beta-gallium sesquioxide (C2/m), bromine substituting for oxygen (Br<sub>O</sub>), +1 charged defect at the 3-coordinated O site linking two Ga-centered octahedra; DFT-HSE06; on-site force constant of Br (softest direction) 8.5 eV/Å²; on-site force constant of Br (intermediate direction) 10.1 eV/Å²; on-site force constant of Br (stiffest direction) 16.5 eV/Å²